Calculated properties

HSE06 (partly with r²SCAN force constants) + T-matrix and Boltzmann transport predicts that an In atom occupying a Si lattice site in 4H-SiC (4H phase, 1×10²⁰ cm⁻³ defects on Si h sites, charge state -1, without free-carrier scattering) (remark: the same calculation in r2SCAN missed its lab check on dopants that give free carriers; the defect's scattering is probably a little low; from a small supercell, whose images affect the defect strongly) has a κ<sub>L</sub> (⊥ c, 300 K) of 182 W m⁻¹ K⁻¹ and a lattice contribution to the thermal conductivity in the c direction at room temperature of 158 W m⁻¹ K⁻¹.

r²SCAN + T-matrix and Boltzmann transport gives a Cu atom occupying an In lattice site in c-In<sub>2</sub>O<sub>3</sub> (In(S<sub>6</sub>) site, q = +2, without phonon-carrier scattering, n<sub>def</sub> = 1e20 cm⁻³) (remark: this method missed its lab check on dopants that give free carriers; the defect's scattering is probably a little low; sensitive to a small gap between the defect's levels) a k<sub>L</sub> (T = 300 K, boundary scattering length 20 nm) of 3.49 W m⁻¹ K⁻¹, a k<sub>L</sub> (T = 300 K, boundary scattering length 100 nm) of 5.76 W m⁻¹ K⁻¹ and a k<sub>L</sub> (T = 300 K, boundary scattering length 1000 nm) of 9.65 W m⁻¹ K⁻¹.

HSE06 (partly with r²SCAN force constants) + T-matrix and Boltzmann transport predicts that an I atom occupying a P lattice site in InP (defect charge +2, concentration 1e20 cm⁻³, carrier-phonon scattering not included) (remark: the same calculation in r2SCAN missed its lab check on dopants that give free carriers; the defect's scattering is probably a little low) has a κ<sub>lat</sub> at room temperature with the defect modeled as a pure force-constant perturbation of 23.6 W m⁻¹ K⁻¹.

PBEsol (partly with r²SCAN force constants) + T-matrix and Boltzmann transport predicts that interstitial O in wurtzite GaN [P63mc] (charge +1, 1 unpaired electron, no free-carrier scattering, averaged over directions) (remark: the same calculation in r2SCAN missed its lab check on dopants that give free carriers; the defect's scattering is probably a little low; leaves out scattering by the defect's spin or reorientation; from a small supercell, whose images affect the defect strongly) has a phononic thermal conductivity at room temperature with 1 × 10¹⁷ defects per cubic centimeter of 224 W m⁻¹ K⁻¹, a κ<sub>L</sub> at room temperature with 1 × 10¹⁸ defects/cm³ of 221 W m⁻¹ K⁻¹, a κ<sub>L</sub> at room temperature with 1 × 10¹⁹ defects/cm³ of 199 W m⁻¹ K⁻¹, a lattice thermal conductivity at room temperature for a defect concentration of 1 × 10²⁰ cm⁻³ of 121 W m⁻¹ K⁻¹ and a 300 K lattice thermal conductivity at a defect density of 1E21 cm-3 of 48.6 W m⁻¹ K⁻¹.

PBEsol (partly with r²SCAN force constants) + Boltzmann transport (3- and 4-phonon scattering) gives zinc-blende AlP (remark: only informally compared with measurements) a lattice thermal conductivity κ<sub>pure</sub> at room temperature (no phonon-isotope scattering) of 82.7 W m⁻¹ K⁻¹.

r²SCAN + T-matrix and Boltzmann transport predicts that a Cr atom occupying a Ga lattice site in GaInZnO<sub>4</sub> [R3m] (orientationally averaged, ordered configuration, 1×10²⁰ cm⁻³ defects in the +1 charge state with 2 unpaired electrons each, without scattering by free carriers) (remark: this method missed its lab check on dopants that give free carriers; the defect's scattering is probably a little low; leaves out scattering by the defect's spin or reorientation; the real, disordered material conducts heat much less well) has a κ<sub>lat</sub> at room temperature with the defect modeled as a pure force-constant perturbation of 23.8 W m⁻¹ K⁻¹.

HSE06 (partly with r²SCAN force constants) + T-matrix and Boltzmann transport gives an As atom occupying a Mg lattice site in MgO (defect charge +3, concentration 1e20 cm⁻³, carrier-phonon scattering not included) (remark: the same calculation in r2SCAN missed its lab check on dopants that give free carriers) a lattice thermal conductivity at room temperature with defect scattering from the mass difference only of 46.2 W m⁻¹ K⁻¹.

PBEsol (partly with r²SCAN force constants) + T-matrix and Boltzmann transport gives a B atom occupying a Ga lattice site in GaAs (charge q = 0, n<sub>def</sub> = 1×10²⁰ cm⁻³) (remark: the same calculation in r2SCAN missed its lab check) a k<sub>L</sub> (T = 300 K, boundary scattering length 20 nm) of 5.11 W m⁻¹ K⁻¹, a k<sub>L</sub> (T = 300 K, boundary scattering length 100 nm) of 10.2 W m⁻¹ K⁻¹ and a k<sub>L</sub> (T = 300 K, boundary scattering length 1000 nm) of 18.6 W m⁻¹ K⁻¹.

PBEsol (partly with r²SCAN force constants) + T-matrix and Boltzmann transport gives P on Al's site in wurtzite AlN [P63mc] (neutral, averaged over directions) (remark: the same calculation in r2SCAN missed its lab check) a phononic thermal conductivity at room temperature with 1 × 10¹⁷ defects per cubic centimeter of 311 W m⁻¹ K⁻¹, a κ<sub>L</sub> at room temperature with 1 × 10¹⁸ defects/cm³ of 300 W m⁻¹ K⁻¹, a κ<sub>L</sub> at room temperature with 1 × 10¹⁹ defects/cm³ of 245 W m⁻¹ K⁻¹, a lattice thermal conductivity at room temperature for a defect concentration of 1 × 10²⁰ cm⁻³ of 123 W m⁻¹ K⁻¹ and a 300 K lattice thermal conductivity at a defect density of 1E21 cm-3 of 41.6 W m⁻¹ K⁻¹.

r²SCAN + Boltzmann transport (3- and 4-phonon scattering) gives zinc-blende GeSi [F-43m] (ordered model) (remark: not checked against measurements; the real, disordered material conducts heat much less well) a lattice thermal conductivity κ<sub>pure</sub> at room temperature (no phonon-isotope scattering) of 195 W m⁻¹ K⁻¹.

PBEsol (partly with r²SCAN force constants) + T-matrix and Boltzmann transport predicts that interstitial Cl in C [Fd-3m] (charge -1, no free-carrier scattering, 1e20 defects/cm³) (remark: the same calculation in r2SCAN missed its lab check on dopants that give free carriers; from a small supercell, whose images affect the defect strongly) has a k<sub>L</sub> (T = 300 K, boundary scattering length 20 nm) of 59.7 W m⁻¹ K⁻¹, a k<sub>L</sub> (T = 300 K, boundary scattering length 100 nm) of 147 W m⁻¹ K⁻¹ and a k<sub>L</sub> (T = 300 K, boundary scattering length 1000 nm) of 275 W m⁻¹ K⁻¹.

PBEsol (partly with r²SCAN force constants) + T-matrix and Boltzmann transport predicts that Na on Si's site in β-Si3N4 [P63/m] (charge -3, no free-carrier scattering, 1e20 defects/cm³, averaged over directions) (remark: the same calculation in r2SCAN missed its lab check on dopants that give free carriers; the defect's scattering is probably a little low; this method makes the pure crystal's conductivity far too high) has a k<sub>L</sub> (T = 300 K, boundary scattering length 20 nm) of 14.0 W m⁻¹ K⁻¹, a k<sub>L</sub> (T = 300 K, boundary scattering length 100 nm) of 22.8 W m⁻¹ K⁻¹ and a k<sub>L</sub> (T = 300 K, boundary scattering length 1000 nm) of 33.8 W m⁻¹ K⁻¹.

r²SCAN + T-matrix and Boltzmann transport gives the oxygen monovacancy (V_O) in ZnO (q = +2, w/o free-carrier scattering, directional avg.) (remark: this method missed its lab check on dopants that give free carriers; the defect's scattering is probably a little low; a lower structure may have been missed; this charge state may not be the stable one) a phononic thermal conductivity at room temperature with 1 × 10¹⁷ defects per cubic centimeter of 48.0 W m⁻¹ K⁻¹, a κ<sub>L</sub> at room temperature with 1 × 10¹⁸ defects/cm³ of 47.3 W m⁻¹ K⁻¹, a κ<sub>L</sub> at room temperature with 1 × 10¹⁹ defects/cm³ of 42.6 W m⁻¹ K⁻¹, a lattice thermal conductivity at room temperature for a defect concentration of 1 × 10²⁰ cm⁻³ of 27.4 W m⁻¹ K⁻¹ and a 300 K lattice thermal conductivity at a defect density of 1E21 cm-3 of 10.4 W m⁻¹ K⁻¹.

r²SCAN + T-matrix and Boltzmann transport predicts that a Ga atom occupying a B lattice site in cubic BAs [F-43m] (charge q = 0, n<sub>def</sub> = 1×10²⁰ cm⁻³) (remark: this method missed its lab check) has a lattice thermal conductivity at room temperature with defect scattering from the mass difference only of 244 W m⁻¹ K⁻¹ and a κ<sub>lat</sub> at room temperature with the defect modeled as a pure force-constant perturbation of 253 W m⁻¹ K⁻¹.

HSE06 (partly with r²SCAN force constants) + T-matrix and Boltzmann transport predicts that P on Ga's site in beta-Ga2O3 [C2/m] (tetrahedral Ga site, charge +2, no free-carrier scattering, 1e20 defects/cm³, averaged over directions) (remark: the same calculation in r2SCAN missed its lab check on dopants that give free carriers; the defect's scattering is probably a little low) has a k<sub>L</sub> (T = 300 K, boundary scattering length 20 nm) of 4.84 W m⁻¹ K⁻¹, a k<sub>L</sub> (T = 300 K, boundary scattering length 100 nm) of 7.45 W m⁻¹ K⁻¹ and a k<sub>L</sub> (T = 300 K, boundary scattering length 1000 nm) of 11.2 W m⁻¹ K⁻¹.

PBEsol (partly with r²SCAN force constants) + T-matrix and Boltzmann transport predicts that W at an interstitial site in Si (uncharged) (remark: the same calculation in r2SCAN missed its lab check; rough, as it's largely extrapolated to long waves; from a small supercell, whose images affect the defect strongly) has a 300 K lattice thermal conductivity at a defect density of 1E21 cm-3 of 12.4 W m⁻¹ K⁻¹.

HSE06 (partly with r²SCAN force constants) + T-matrix and Boltzmann transport gives a substitutional Al dopant in Ge (defect charge -1, concentration 1e20 cm⁻³, carrier-phonon scattering not included) (remark: the same calculation in r2SCAN missed its lab check on dopants that give free carriers) a lattice thermal conductivity at room temperature with defect scattering from the mass difference only of 59.9 W m⁻¹ K⁻¹ and a κ<sub>lat</sub> at room temperature with the defect modeled as a pure force-constant perturbation of 59.1 W m⁻¹ K⁻¹.

HSE06 (partly with r²SCAN force constants) + T-matrix and Boltzmann transport gives an As atom occupying a N lattice site in c-BN (defect charge +2, carrier-phonon scattering not included) (remark: the same calculation in r2SCAN missed its lab check on dopants that give free carriers; the defect's scattering is probably a little low; rough, as it's largely extrapolated to long waves; rough, as its electronic state depends on the k-points; the force constants are rough) a 300 K lattice thermal conductivity at a defect density of 1E21 cm-3 of 81.4 W m⁻¹ K⁻¹.

r²SCAN + T-matrix and Boltzmann transport gives Si at an interstitial site in α-Al<sub>2</sub>O<sub>3</sub> (defect charge +4, concentration 1e20 cm⁻³, carrier-phonon scattering not included) (remark: this method missed its lab check on dopants that give free carriers; the defect's scattering is probably a little low) a κ<sub>L</sub> (⊥ c, 300 K) of 27.8 W m⁻¹ K⁻¹ and a lattice contribution to the thermal conductivity in the c direction at room temperature of 28.6 W m⁻¹ K⁻¹.

PBEsol (partly with r²SCAN force constants) + T-matrix and Boltzmann transport predicts that a Sc atom occupying an In lattice site in InAs (uncharged) (remark: the same calculation in r2SCAN missed its lab check; the host's gap nearly or wholly closes in this functional) has a phononic thermal conductivity at room temperature with 1 × 10¹⁷ defects per cubic centimeter of 20.8 W m⁻¹ K⁻¹, a κ<sub>L</sub> at room temperature with 1 × 10¹⁸ defects/cm³ of 20.6 W m⁻¹ K⁻¹, a κ<sub>L</sub> at room temperature with 1 × 10¹⁹ defects/cm³ of 18.8 W m⁻¹ K⁻¹, a lattice thermal conductivity at room temperature for a defect concentration of 1 × 10²⁰ cm⁻³ of 12.2 W m⁻¹ K⁻¹ and a 300 K lattice thermal conductivity at a defect density of 1E21 cm-3 of 5.51 W m⁻¹ K⁻¹.

r²SCAN + T-matrix and Boltzmann transport predicts that a B atom occupying a Be lattice site in wurtzite BeO [P6<sub>3</sub>mc] (defect charge +1, concentration 1e20 cm⁻³, carrier-phonon scattering not included) (remark: this method missed its lab check on dopants that give free carriers; the defect's scattering is probably a little low) has a κ<sub>L</sub> (⊥ c, 300 K) of 256 W m⁻¹ K⁻¹ and a lattice contribution to the thermal conductivity in the c direction at room temperature of 250 W m⁻¹ K⁻¹.